At the r²SCAN level, a (101̄0)-oriented surface of Ni₆Ge₂Si in P6̄2m, no. 189 (d_slab = 22.2 Å) shows a workfunction of 4.90 eV. According to MACE-MPA-0 (machine-learned potential), Cs4Cu3AgO4 in Fmm2 has a shear modulus (VRH average) of 8.29 GPa, an isotropic Young's modulus in the Voigt–Reuss–Hill (VRH) scheme of 22.22 GPa, a maximum zone-centre phonon frequency ω_max of the modelled cell of 574.2 cm⁻¹, an energy relative to the composition-weighted average of CsAgO and CsCuO in their I4/mmm forms of -3.521 meV per atom, a ν (Hill average) of 0.340 and a speed of sound (longitudinal, polycrystalline) of 2.695 km s⁻¹.